Within DFT (r2SCAN), a Hf dopant on a Zr site in Si3Y4Zr (P-31m) (on 1 of 4 sublattice sites) is found to have a substitution energy of 0.21 eV.

Within DFT (r2SCAN), a Br dopant on a S site (site 2 of 6) in a sheet of ordered W0.8Mo0.2S1.2Te0.8 (on 1 of 18 sublattice sites) is found to have a substitution energy of 1.58 eV.

Within DFT (PBEsol), a Pd dopant on an Ir site (14-fold site) in B2Ir5Mg2Zn (P4/mbm) (on 1 of 20 sublattice sites) (remark: doubtful) is found to have a substitution energy of -0.38 eV.

Within hybrid DFT (HSE06), a Sn dopant on a Si site in Ge11Si (C2) (on 1 of 4 sublattice sites) is found to have a substitution energy of 0.21 eV.

A Zr dopant on a Ti site (next to 7 Al and 7 Ti) in Al2Ti3 (R-3m) (on 1 of 21 sublattice sites) was studied in PET-OMat-S (machine-learned potential), where its substitution energy equals 0.18 eV.

W substituting for Ti in Ti3Se4 (P63/m) (1 in 12) was studied in r2SCAN+SOC (remark: doubtful: it includes the strain energy of another functional's geometry), where its substitution energy equals 2.93 eV.

A Pb dopant on an Ag site in Ag2Al7La3 (R-3m) (on 1 of 8 sublattice sites) was studied in hybrid DFT (HSE06), where its substitution energy equals 1.11 eV.

Within hybrid DFT (HSE06), a Zn dopant on a Pd site in LaPPd (P6_3/mmc) (on 1 of 8 sublattice sites) (remark: doubtful: it includes the strain energy of another functional's geometry) is found to have a substitution energy of 1.92 eV.

Zr substituting for Pd in L12 PdCu3 (Pm-3m) (1 in 8) was studied in DFT (r2SCAN), where its substitution energy equals 0.61 eV.

A Ni dopant on a vanadium site (site 1 of 3) in S8V5 (C2/m) (on 1 of 10 sublattice sites) was studied in hybrid DFT (HSE06) (remark: doubtful: it includes the strain energy of another functional's geometry), where its substitution energy equals 2.22 eV.

An As dopant on a Se site (site 2 of 2) in Se2Te4W3 (P3m1) (on 1 of 8 sublattice sites) was studied in r2SCAN+rVV10, where its substitution energy equals 1.37 eV.

Within hybrid DFT (HSE06), an As dopant on a Si site in rutile-type O2Si (on 1 of 8 sublattice sites) (remark: doubtful: it includes the strain energy of another functional's geometry) is found to have a substitution energy of 7.59 eV.

A Se dopant on a Sb site (site 1 of 2) in ordered In0.75Ga0.25Sb (C2) (on 1 of 12 sublattice sites) was studied in DFT (r2SCAN) (remark: doubtful: the cells may differ in a second way, such as a distortion that only some of them made, so their differences needn't come from the stated change), where its substitution energy equals -0.69 eV.

A Cu dopant on an Ir site in IrPdTi6 (Pm-3) (on 1 of 4 sublattice sites) was studied in PET-OMat-S (machine-learned potential), where its substitution energy equals 2.14 eV.

A Si dopant on a Pt site in A15 Nb3Pt (Pm-3n) (on 1 of 8 sublattice sites) was studied in hybrid DFT (HSE06), where its substitution energy equals -0.55 eV.

Within DFT (r2SCAN), a Te dopant on a Br site in BrCl2Rb (P6_3/mmc) (on 1 of 8 sublattice sites) is found to have a substitution energy of 0.86 eV.